Computed values

Within PBEsol on HSE06 geometries, Re on Ti's site in rutile TiO2 (P42/mnm) (charge 0, spin 3/2, about D2h symmetry, nucleus: Ti with 6 O at 1.93 to 1.99 Å, 3.57 Å from the atom with the most spin, mean of 4 alike) (remark: not checked against measurements) is found to have an e²qQ/h of ⁴⁷Ti of -12.5 MHz.